Calculated properties

[Meep, on r²SCAN] NiAs-type BiNi: extinction ratio of the wire-grid polariser at a wavelength of 248 nm = 22.4 dB, wire-grid polarizer transmittance at 248 nm = 48 %
[GGA-PBEsol] Hf5GaSn3 in P63/mcm: modulus of elasticity in shear = 78 GPa, E = 195 GPa
[r²SCAN] CoPrGe3(1 0 1) slab in I4mm, spin polarisation off: surface energy γ = 1.18 J m-2
[r²SCAN+rVV10] CaCdSn2As4 in I-4, (112) surface: surface energy γ = 0.62 J m-2